We ran r²SCAN + T-matrix on a Cr substitutional on Ga in β-gallia (C2/m, #12) (Ga_oct site, q = 0, total spin moment 3 μ_B per defect) (remark: not checked against measurements; leaves out scattering by the defect's spin or reorientation) and found that its lowest resonant phonon-scattering frequency, sharp or broad, from the scattering phase shifts is 5.3 THz. When the reaction SiH3(NiPr2) → SiH3* + NiPr2* (dissociative adsorption) on bare Cu(111) (0.88 nm² cell) is calculated with r²SCAN+rVV10 (remark: this method missed its lab check on barriers), the E_a from the adsorbed state is 1.25 eV, the TS energy vs. separated reactants is 0.04 eV, the E_a,rev is 0.74 eV and the overall activation energy, largest rise from any state to a later one is 1.25 eV.